hexagonal BN (boron nitride) (space group P-6m2, #187), neutral point defect V(N) (site 1 of 2), 36-atom cell; r2SCAN+rVV10; total magnetization of the cell 1 μB; largest local magnetic moment (spin contribution) 0.103 μB
NaGdO2 (space group I41/amd), neutral Gd vacancy, 32-atom cell; PBE; total magnetization of the cell 46 μB; largest local magnetic moment (spin contribution) 6.754 μB